Computed values

Q: What does HSE06 give for MgHgSn2P4 (I-4)?
A: The valence-band N_v*K* at the HSE06 level is 1.6, the HSE06 hole effective mass along the lightest direction is 0.59 m0, the largest eigenvalue of the HSE06 hole effective mass tensor is 0.63 m0, the smallest HSE06-calculated vertical energy distance from the hole band to the next band near the VB edge is 0.02 eV, the assured HSE06 complexity factor for holes is 1.6 and the assured DOS mass m_d* for holes from HSE06 is 0.83 m0.

Task: estimate the HSE06 result for TaHfN3 (Pnma, No. 62).
Answer: valence-band N_v*K* at the HSE06 level 1.1, HSE06 hole effective mass along the lightest direction 0.35 m0, largest eigenvalue of the HSE06 hole effective mass tensor 1.14 m0, smallest HSE06-calculated vertical energy distance from the hole band to the next band near the VB edge 0.52 eV, assured HSE06 complexity factor for holes 1.1 and assured DOS mass m_d* for holes from HSE06 0.57 m0

Task: estimate the HSE06 result for iridarsenite (IrAs2) (P21/c).
Answer: valence-band N_v*K* at the HSE06 level 2.9, HSE06 hole effective mass along the lightest direction 0.31 m0, largest eigenvalue of the HSE06 hole effective mass tensor 0.57 m0, smallest HSE06-calculated vertical energy distance from the hole band to the next band near the VB edge 0.06 eV, assured HSE06 complexity factor for holes 1.3 and assured DOS mass m_d* for holes from HSE06 0.62 m0

Task: estimate the HSE06 result for chalcopyrite MgGeAs2.
Answer: valence-band N_v*K* at the HSE06 level 0.9, HSE06 hole effective mass along the lightest direction 0.21 m0, largest eigenvalue of the HSE06 hole effective mass tensor 0.48 m0, smallest HSE06-calculated vertical energy distance from the hole band to the next band near the VB edge 0.13 eV, assured HSE06 complexity factor for holes 0.9 and assured DOS mass m_d* for holes from HSE06 0.31 m0

Q: What does HSE06 give for Al2Cu2TeSe3 (C2, No. 5)?
A: The valence-band N_v*K* at the HSE06 level is 0.9, the HSE06 hole effective mass along the lightest direction is 0.53 m0, the largest eigenvalue of the HSE06 hole effective mass tensor is 1.02 m0, the smallest HSE06-calculated vertical energy distance from the hole band to the next band near the VB edge is 0.08 eV, the assured HSE06 complexity factor for holes is 0.9 and the assured DOS mass m_d* for holes from HSE06 is 0.67 m0.

Q: What does HSE06 give for Al2Cu2Te3Se (C2, No. 5)?
A: The valence-band N_v*K* at the HSE06 level is 1.0, the HSE06 hole effective mass along the lightest direction is 0.36 m0, the largest eigenvalue of the HSE06 hole effective mass tensor is 0.84 m0, the smallest HSE06-calculated vertical energy distance from the hole band to the next band near the VB edge is 0.06 eV, the assured HSE06 complexity factor for holes is 1.0 and the assured DOS mass m_d* for holes from HSE06 is 0.53 m0.

Q: What does HSE06 give for PbTl4Te3 (I4/mcm, No. 140)?
A: The valence-band N_v*K* at the HSE06 level is 5.0, the HSE06 hole effective mass along the lightest direction is 0.15 m0, the largest eigenvalue of the HSE06 hole effective mass tensor is 0.27 m0, the smallest HSE06-calculated vertical energy distance from the hole band to the next band near the VB edge is 0.60 eV, the assured HSE06 complexity factor for holes is 5.0 and the assured DOS mass m_d* for holes from HSE06 is 0.62 m0.

Task: estimate the HSE06 result for BaS3 (P-421m, No. 113).
Answer: valence-band N_v*K* at the HSE06 level 0.9, HSE06 hole effective mass along the lightest direction 1.37 m0, largest eigenvalue of the HSE06 hole effective mass tensor 1.80 m0, smallest HSE06-calculated vertical energy distance from the hole band to the next band near the VB edge 0.04 eV, assured HSE06 complexity factor for holes 0.9 and assured DOS mass m_d* for holes from HSE06 1.54 m0